Q: What does r²SCAN give for Nb3Pd4C3 (space group P3) (remark: the magnetic order is undecided)?
A: The total magnetic moment per atom is 0.08 μB/atom.

Q: What does r²SCAN give for Ba3SrO3 (space group P21/m, no. 11) (remark: the magnetic order is undecided)?
A: The total magnetic moment per atom is 0.04 μB/atom.

Q: What does r²SCAN give for the (1-10) surface of Bi6RuO12 (space group P-1)?
A: The γ_surf is 0.29 J/m^2.

Task: estimate the r²SCAN+U result for AlVO(BO3) (space group P21/c, no. 14).
Answer: B_0 183 GPa

Task: estimate the r²SCAN+U result for RuV2O6 (space group P-1, no. 2).
Answer: volume per atom 10.1 Å3/atom

Task: estimate the r²SCAN result for YFe3 (space group R-3m).
Answer: ΔH_f 0.01 eV/atom

Q: What does r²SCAN give for Ag2ZnSiS4 (space group I-4)?
A: The volume per atom is 20.8 Å3/atom.

Task: estimate the r²SCAN result for VMoCoAgZnSi (space group P-1).
Answer: total magnetic moment per atom 0.00 μB/atom

Q: What does PBEsol give for Co2Rh (space group Pnma, no. 62)?
A: The largest atom-resolved magnetic moment is 1.83 μB, the magnetic polarization J is 1.36 T, the modulus of the electron spin polarization P(E_F) is 23 % and the energy gain of the FM state over the most stable alternative spin configuration is 78 meV per magnetic atom.

Q: What does r²SCAN give for FePd7 (space group I4/mmm, no. 139)?
A: The ΔH_f is -0.11 eV/atom.

Task: estimate the PBEsol+DMFT at 600 K, paramagnetic result for La3TiO6 (space group Cmc21).
Answer: largest equal-time local moment along one axis in DMFT 1.36 μB, largest long-lived local moment along one axis in paramagnetic DMFT 0.93 μB and calculated energy gap of the paramagnetic state from dynamical mean-field theory 1.1 eV

Q: What does r²SCAN give for Sr2Gd2O5 (space group C2/m)?
A: The ΔH_f is -3.34 eV/atom.

Task: estimate the a learned potential, on a structure that the potential relaxed and DFT didn't result for LiMgPt (space group P63/mmc).
Answer: MLIP-relaxed volume (no DFT relaxation) 15.69 Å3/atom, formation energy from a machine-learning potential on its own relaxed structure without DFT relaxation -0.504 eV/atom and ML-potential decomposition energy (negative if stable, structure relaxed by the potential and not by DFT) 91 meV per atom

Task: estimate the r²SCAN result for Lu2TeO6 (space group P2/c, no. 13) (no spin).
Answer: ΔH_f -2.73 eV/atom

Task: estimate the r²SCAN+rVV10 result for Co2GaTaS6 (space group P3m1, no. 156).
Answer: ΔH_f -0.77 eV/atom

Q: What does r²SCAN give for the (102) surface of CrRuP (space group Pnma) (remark: may be polar)?
A: The γ_surf is 2.11 J/m^2.